Computed values

B3LYP-D4/C-PCM predicts that the second transition state of Si-O bond rupture in the wet etching of SiO2 by aqueous OH⁻ (cluster model Si(OSiH3)F2-OSiH3) (no further explicit waters, etchant at 1 mol/L, associative path; at this point: Si-O breaks and H transfer) has a Si-O distance (bond to the leaving group) of 2.570 Å and a magnitude of the imaginary frequency of 155 cm-1.
B3LYP-D4/C-PCM predicts that the first intermediate of Si–O bond scission in SiF3-OSiH3 (SiO2 cluster model) by HF in water (4 further explicit waters, etchant at 1 mol/L, associative path; at this point: adduct) has a Si-O distance (bond to the leaving group) of 1.659 Å.
ωB97X-D3(BJ) predicts that the gas-phase reaction Si(CH3)2(OH)2 + H2O → Si(CH3)(OH)3 + CH4 has a Si-O distance (new bond in the first product) of 1.65 Å, a Si-O Mayer bond order (new bond in the first product) of 1.21, a Hirshfeld charge on the Si in the first product of 0.52 e, a H-C distance (new bond in the second product) of 1.10 Å and a H-C Mayer bond order (new bond in the second product) of 1.00.
B3LYP-D4/C-PCM gives the second transition state in the aqueous cleavage of the Si-O bond of Si(C6H5)(OH)2-OSiH3 (a cluster model of a low-k film or a silane's monolayer) by water (3 further explicit waters, in pure water, associative path; at this point: H transfer) a Si-O distance (bond to the leaving group) of 1.782 Å and a magnitude of the imaginary frequency of 475 cm-1.
B3LYP-D4/C-PCM predicts that the second transition state in the aqueous cleavage of the Si-O bond of Si(CH3)F2-OSiH3 (a cluster model of a low-k organosilicate) by HF with H3O⁺ (3 further explicit waters, etchant at 1 mol/L, its parts already together, associative path; at this point: 2 H transfers) has a Si-O distance (bond to the leaving group) of 1.800 Å and a magnitude of the imaginary frequency of 287 cm-1.
B3LYP-D4/C-PCM predicts that the Si(OSiH3)(OH)2-OSiH3 cluster model of SiO2 at the first transition state of silicon–oxygen bond scission by HF2⁻ in water (2 further explicit waters, etchant at 1 mol/L, associative path; at this point: Si-F forms) has a Si-O distance (bond to the leaving group) of 1.680 Å, a magnitude of the imaginary frequency of 128 cm-1, a Si-F distance (forming bond) of 2.167 Å and an angle between the forming bond and the bond to the leaving group of 178 degrees.